Calculated properties

a single Ta adatom on Al(111) under 3% of biaxial tension was studied in RPBE (remark: the same calculation in r2SCAN+rVV10 missed its lab check on metal adatoms), where its adatom adsorption energy, E_ads = E(slab+atom) − E(slab) − E(atom) equals -4.438 eV.